Simulation summary

CHNH adsorbed on Co(0001); rev-vdW-DF2; shortest C-Co distance (adsorbate C, surface Co) 1.95 Å; shortest N-Co distance (adsorbate N, surface Co) 2.03 Å; C–H bond length in the adsorbate 1.10 Å; C–N bond length in the adsorbate 1.38 Å; N–H bond length in the adsorbate 1.03 Å